Calculated properties

When Ta(OMe)5 adsorbed on bare Cu(111) (undissociated, 0.67 molecules/nm²) is calculated with r2SCAN+rVV10, the shortest Ta(adsorbate)-Cu(surface) bond length is 2.81 Å, the shortest O(adsorbate)-Cu(surface) bond length is 2.10 Å, the largest change in d(Ta–O) from the free to the adsorbed molecule is 0.094 Å and the largest change in d(C–O) from the free to the adsorbed molecule is 0.021 Å.